Calculated properties

When monoclinic BaCO3 is calculated with LAK, the computed minimum direct band gap is 5.055 eV. When Li2KPS4 in I-42m is calculated with AK13, the ε∞ (isotropic average) is 3.290, the directionally averaged long-wavelength refractive index is 1.814 and the birefringence Δn (ne − no) is -0.001.